Calculated properties

nickel silicide (NiSi2) (space group Fm-3m), molybdenum-on-nickel substitution (Mo_Ni), site fraction 1/16 by SevenNet-0 (machine-learned potential) => ΔE_sub 0.54 eV
zeta′-SnAu5, yttrium-on-gold substitution (Y_Au) (next to 10 Au and 2 Sn), site fraction 1/20 by AM05 (remark: doubtful) => ΔE_sub -2.09 eV
AlNb2C MAX phase (space group P6_3/mmc), calcium-on-niobium substitution (Ca_Nb), site fraction 1/16 by PET-OMat-S (machine-learned potential) => ΔE_sub 2.10 eV
intermetallic Be12Au (space group I4/mmm), cadmium-on-gold substitution (Cd_Au), site fraction 1/4 by AM05 (remark: doubtful: it includes the strain energy of another functional's geometry) => ΔE_sub 1.39 eV
intermetallic Mg6Rh2Pt (space group P-3m1), copper-on-rhodium substitution (Cu_Rh), site fraction 1/8 by PBEsol => ΔE_sub 1.17 eV
hafnium silicide (Hf3Si2) (space group P4/mbm), iron-on-hafnium substitution (Fe_Hf) (6-fold site), site fraction 1/18 by SevenNet-l3i5 (machine-learned potential) => ΔE_sub 2.08 eV
barium platinum arsenide (Ba3PtAs4) (space group C2/m), gold-on-platinum substitution (Au_Pt), site fraction 1/5 by HSE06 (remark: doubtful: the k-mesh, or the interpolation on it, may be too coarse) => ΔE_sub 1.33 eV
Mo3NbSe6Te2 (space group P3m1), iodine-on-tellurium substitution (I_Te) (site 1 of 2), site fraction 1/8 by r²SCAN-L (remark: doubtful: it includes the strain energy of another functional's geometry) => ΔE_sub 0.98 eV
chalcopyrite ZnSnAs2 (space group I-42d), Si substituting for Sn, 1 in 8 by r²SCAN+SOC => ΔE_sub 0.11 eV
CuAl2-type In2Ag, hafnium-on-indium substitution (Hf_In), site fraction 1/16 by MS0 (remark: doubtful: it includes the strain energy of another functional's geometry) => ΔE_sub 0.31 eV
hexagonal GaTe (space group P63/mmc), Cd substituting for Te, 1 in 16 by r²SCAN+rVV10 (remark: doubtful: it includes the strain energy of another functional's geometry) => ΔE_sub 2.52 eV
Cs2PdBi2 (space group C2/c), K substituting for Cs (18-fold site), 1 in 12 by r2SCAN => ΔE_sub 0.32 eV
Hf3TiTe8, Se substituting for Te (next to 3 Hf) in a sheet, 1 in 24 by r²SCAN+SOC (remark: doubtful: it includes the strain energy of another functional's geometry) => ΔE_sub -0.84 eV
intermetallic YZrZn2 (space group Fm-3m), lanthanum-on-yttrium substitution (La_Y), site fraction 1/8 by vdW-DF3-opt1 (remark: doubtful: it includes the strain energy of another functional's geometry) => ΔE_sub 0.56 eV
intermetallic Ba2SrIn (space group P4mm), calcium-on-barium substitution (Ca_Ba) (12-fold site), site fraction 1/16 by BEEF-vdW (remark: doubtful: it includes the strain energy of another functional's geometry) => ΔE_sub 0.02 eV
tantalum cobalt phosphide (Ta4CoP) (space group I422), arsenic-on-phosphorus substitution (As_P), site fraction 1/4 by HSE06 (remark: doubtful: it includes the strain energy of another functional's geometry) => ΔE_sub 1.13 eV
B1 TaC, rhodium-on-tantalum substitution (Rh_Ta), site fraction 1/16 by vdW-DF-cx (remark: doubtful: it includes the strain energy of another functional's geometry) => ΔE_sub 4.07 eV
A15 AlNb3, lead-on-aluminum substitution (Pb_Al), site fraction 1/8 by PBEsol => ΔE_sub 0.99 eV
SbFeO2F2 (space group C2/c), hafnium-on-antimony substitution (Hf_Sb), site fraction 1/6 by PBEsol (remark: doubtful: two programs disagree under PBEsol) => ΔE_sub -4.93 eV
ZnGaNO (space group Pca21), As substituting for N, 1 in 8 by PBEsol => ΔE_sub 2.35 eV
Al2S2ClBr (space group Cm), selenium-on-sulfur substitution (Se_S) (site 2 of 2), site fraction 1/12 by LDA (remark: doubtful: it includes the strain energy of another functional's geometry) => ΔE_sub 0.59 eV
ordered Fe3Sn0.5Si0.5 (space group P4/mmm), antimony-on-tin substitution (Sb_Sn), site fraction 1/4 by r2SCAN (remark: doubtful: it includes the strain energy of another functional's geometry) => ΔE_sub 0.07 eV
HMnCl3, copper-on-manganese substitution (Cu_Mn) in a sheet, site fraction 1/6 by PBEsol (remark: not the ground state) => ΔE_sub 1.56 eV
lanthanum scandium bismuth oxide (LaScBi2O6) (space group R3), silicon-on-bismuth substitution (Si_Bi) (site 2 of 2), site fraction 1/6 by HSE06 (remark: doubtful: it includes the strain energy of another functional's geometry) => ΔE_sub -3.67 eV
3R-GaSe, bismuth-on-gallium substitution (Bi_Ga) (site 1 of 2), site fraction 1/14 by r²SCAN+rVV10 => ΔE_sub 2.20 eV
intermetallic CoPt9Ni2 (space group P4/mmm), zinc-on-nickel substitution (Zn_Ni), site fraction 1/8 by PBEsol => ΔE_sub -1.01 eV
iron cobalt nickel boride (FeCo4Ni3B4) (space group Amm2), manganese-on-cobalt substitution (Mn_Co) (next to 4 B, 2 Co and 9 Ni), site fraction 1/12 by r2SCAN => ΔE_sub -0.39 eV
intermetallic Sc6Ru5Fe (space group C2/m), osmium-on-ruthenium substitution (Os_Ru) (site 1 of 3), site fraction 1/10 by PBEsol => ΔE_sub 0.38 eV
strontium zirconium lead oxide (Sr2ZrPbO6) (space group P2_1/c), bismuth-on-zirconium substitution (Bi_Zr), site fraction 1/4 by PBEsol => ΔE_sub 7.80 eV
intermetallic Sc3Pd2In3 (space group P-62m), zinc-on-indium substitution (Zn_In), site fraction 1/9 by PET-OMat-S (machine-learned potential) => ΔE_sub 0.36 eV
magnesium nickel oxide (MgNiO2) (space group Pmmm), iron-on-nickel substitution (Fe_Ni), site fraction 1/8 by SOGGA11 (remark: doubtful: it includes the strain energy of another functional's geometry) => ΔE_sub -0.24 eV
PtIn2 (space group Fm-3m), Ta substituting for In, 1 in 16 by r2SCAN => ΔE_sub 0.92 eV